{"formula": "LiYF4", "sg": "I41/a", "case": "(112) surface, against: GaAs", "xc": "band alignment (HSE06, as a correction to r2SCAN+rVV10)", "HSE06 CBO vs. GaAs at the lowest-energy facet [eV]": 3.65, "HSE06 hole injection barrier from GaAs at the lowest-energy surface [eV]": 5.31, "HSE06 min(CBO, VBO) vs. GaAs [eV]": 3.65}
{"formula": "(1 1 0)-oriented cesium lithium tungstate surface", "sg": "F-43m", "case": "against: GaAs", "xc": "band alignment (HSE06, as a correction to r2SCAN+rVV10)", "HSE06 CBO vs. GaAs at the lowest-energy facet [eV]": 1.45, "HSE06 hole injection barrier from GaAs at the lowest-energy surface [eV]": 3.03, "HSE06 min(CBO, VBO) vs. GaAs [eV]": 1.45}